{"formula": "α-cristobalite SiO2(101) with 4.9 single silanols per nm²", "case": "Si atom (in ClH2Si; bonded to 2 H and Cl, and to O of the surface) of the adsorbed product of the step O-SiMe3* + SiH2Cl2 → O-SiH2Cl* + SiMe3Cl (earlier: SiMe3(NMe2) binds at O-H and loses NMe2 as HNMe2), coverage 0.61 per nm²", "xc": "r2SCAN ΔSCF on r2SCAN+rVV10 geometries", "remark": "not checked against measurements; the product may have lower forms", "core-level Si 2p3/2 binding-energy shift (relative to Si bonded to 2 H and 2 Cl in gaseous SiH2Cl2) [eV]": -0.55, "initial-state part of the Si 2p3/2 shift (relative to Si bonded to 2 H and 2 Cl in gaseous SiH2Cl2) [eV]": -0.02, "final-state (screening) part of the Si 2p3/2 shift (relative to Si bonded to 2 H and 2 Cl in gaseous SiH2Cl2) [eV]": -0.53}
{"formula": "gaseous SiCl4", "case": "10 Pa in 100 Pa of N2", "xc": "unimolecular rate theory on ωB97M(2)//PBE0-D3(BJ)", "remark": "the same calculation in ωB97M-V missed its lab check on main-group rates", "log10 of an upper bound on the total one-step unimolecular decomposition rate in s⁻¹ (100 °C)": -46.5, "log10 of an upper bound on the total one-step unimolecular decomposition rate in s⁻¹ (200 °C)": -33.3, "log10 of an upper bound on the total one-step unimolecular decomposition rate in s⁻¹ (300 °C)": -24.9, "log10 of an upper bound on the total one-step unimolecular decomposition rate in s⁻¹ (400 °C)": -19.1}
{"formula": "2-atom Al cluster on TiN(111) terminated by a complete O layer at the positions of the next N layer", "case": "most stable flat-lying geometry", "xc": "r2SCAN+rVV10", "remark": "an idealized termination", "shortest Al-Al distance within the cluster [Å]": 2.91, "shortest distance to a surface O atom [Å]": 1.83, "net Bader charge on the cluster [e]": 3.57, "net Hirshfeld spin moment on the cluster [μB]": 0.0, "adhesion energy against the free cluster frozen in this shape (positive if bound) [eV]": 5.48}
{"formula": "hydroxylated α-Al2O3(0001) surface (15.3 bridging OH nm⁻²)", "case": "reaction O-AlMe2* + H2O2 → O-AlMe(OMe)* + H2O (oxidant's insertion; following O-H* + AlMe3 → O-AlMe2* + CH4; the grafted Al is bonded to one O and one OH of the surface), lateral cell area of 1.37 nm²", "xc": "transition-state theory on ωB97M-V//r2SCAN+rVV10", "remark": "not checked against measurements", "log10 of the rate constant of crossing the barrier in s⁻¹ (from the adsorbed state, 300 °C)": 6.2, "log10 of the rate constant of crossing the barrier in s⁻¹ (from the adsorbed state, 400 °C)": 7.3}
{"formula": "gaseous [Hf(NHMe)4]2", "xc": "PBE0-D3(BJ)", "shortest Hf-N distance (centre to ligand) [Å]": 2.047, "longest Hf-N distance (centre to ligand) [Å]": 2.535, "intrinsic atomic orbital charge on the central Hf [e]": 1.37, "Bader charge on the central Hf [e]": 2.52, "distance between the two central atoms [Å]": 3.189}
{"formula": "scission of surface-bound SiH(CH3)3 into surface-bound SiH(CH3)2 and CH3 on Co(0001)", "xc": "rev-vdW-DF2", "remark": "this method missed its lab check; it probably has a faster way to split", "activation barrier from the adsorbed reactant [eV]": 1.27, "energy of the transition state relative to the gas-phase reactant [eV]": 0.88}
{"formula": "4H-SiC (P63mc) with N on 6.25% of the C sites (3.0×10²¹ cm⁻³)", "case": "periodic array of neutral dopants, site beside 4 Si (quasi-cubic), at the undoped r2SCAN lattice, site symmetry 3m, no spin-orbit coupling", "xc": "LAK on r2SCAN geometries", "remark": "the same calculation in HSE06 missed its lab check; another form is close in energy, and other methods may prefer it", "optical effective mass (undoped host with as many electrons in rigid bands) [m_e]": 0.522, "unscreened plasma energy (undoped host with as many electrons in rigid bands) [eV]": 2.83}
{"formula": "germanium (space group Fd-3m) substitutionally doped with antimony to 3.4×10²⁰ atoms/cm³ (0.781 atomic percent)", "case": "neutral dopants in a periodic supercell, undoped r2SCAN lattice parameters, without SOC, CBM taken at L", "xc": "HSE06 on r2SCAN geometries", "remark": "not checked against measurements", "band velocity relative to the undoped band's (corrected for the array's band folding, at the Fermi surface)": 1, "spectral weight kept by the unfolded band (at the Fermi surface) [%]": 99, "share of the band on Sb (at the Fermi surface) [%]": 2.1, "share of the band on the replaced atom before doping (at the Fermi surface) [%]": 0.8}